Calculated properties

1. hexagonal B2Co3Tm (P6/mmm): DFT (r2SCAN) absorption of a small sphere in water (400 to 700 nm) 16 μm²/μm³, absorption of a small sphere in water (700 to 1350 nm) 4.7 μm²/μm³